First-principles data

formula, case, method, remark, energy relative to the polar orthorhombic Pca2_1 film [meV per formula unit]
Ti-doped tetragonal HfO2 (P42/nmc) with 12.5% of the cation sites substituted, "film constrained in plane to the (001) net of the polar phase, biaxially strained by +2%, own lowest-energy orientation, alloy modeled by one Hf28Ti4O64 SQS", r2SCAN+rVV10, "this method missed its lab check; the tetragonal cell is distorted, and is tetragonal only on average", 14.4
antipolar Pbca-Hf0.5Zr0.5O2 with 3.12% of the host cations replaced by barium and 1.56% of the oxygen sites left vacant to compensate, "film constrained in plane to the (111) net of the polar phase, biaxially strained by -2%, own lowest-energy orientation, alloy modeled by one Zr16Hf15BaO63 SQS", r2SCAN+rVV10, not checked against measurements, -29.7